When Al3PdAg2Zr3 (No. 189) is calculated with r²SCAN, the V/N is 18.3 A^3/atom.
When VTa5 (No. 10) is calculated with HSE, the mean density of states in a window of roughly ±0.4 eV centred on EF is 1.061 states/eV per atom.
When RuY2LiO6 (No. 14) is calculated with r²SCAN (remark: not the ground state), the formation enthalpy is -2.74 eV per atom.
When Zn4W2TiSc5 (No. 107) is calculated with PET-OMat-S (machine-learned potential), the Voigt–Reuss–Hill shear modulus is 33.41 GPa, the VRH Young's modulus is 88.84 GPa, the highest zone-center phonon frequency of the computed cell is 250.0 cm-1, the ν_VRH is 0.329, the speed of sound (longitudinal, polycrystalline) is 4.400 km s⁻¹ and the polycrystalline transverse sound velocity is 2.219 km s⁻¹.